1. m-HfO2, pair made of Hf-site Mg and a H interstitial defect, charge -1, C1 symmetry, local vibrational mode: the 2nd highest of 3, a bend or wag of H across its bond to O: DFT (r2SCAN) harmonic frequency shift on replacing the defect's hydrogen with deuterium -325.0 1/cm, harmonic H/D frequency ratio with the defect's H replaced by D 1.383
2. 4H-SiC, pair made of Si-site B and C-site F, 4H polytype, charge 0, Cs symmetry, local vibrational mode: the highest of 2, mostly of atoms other than the defect's B and F, in a phonon gap: DFT (r2SCAN) (remark: its lab check passed, but had no case like this) Δω_harm (¹¹B→¹⁰B at defect B) 1.4 1/cm, ¹²C→¹³C isotope shift of the harmonic frequency for one C atom 1.66 Å from the defect's B -14.1 1/cm
3. α-quartz SiO2, pair made of Si-site B and a F interstitial defect, charge -1, C1 symmetry, local vibrational mode: the 2nd highest of 4: DFT (r2SCAN) (remark: its lab check passed, but had no case like this) Δω_harm (¹¹B→¹⁰B at defect B) 37.7 1/cm
4. diamond cubic Si (Fd-3m), As on Si's site next to B on Si's site, charge 0, C3v symmetry, local vibrational mode: the 2nd highest of 2: DFT (r2SCAN) (remark: less sure, as it changed much in a smaller cell) Δω_harm (¹¹B→¹⁰B at defect B) 15.1 1/cm
5. α-GaN, antisite N on the Ga sublattice, charge 0, C3v symmetry, local vibrational mode: the 3rd highest of 4 found about its light atoms, 2-fold degenerate, in a phonon gap: DFT (r2SCAN) (remark: its lab check passed, but had no case like this; the structure may be metastable in r2SCAN; further local modes may be missing; may depend on the cell's size and k-points) ν_harm(¹⁵N) − ν_harm(¹⁴N) for isotopic substitution of the defect N -4.3 1/cm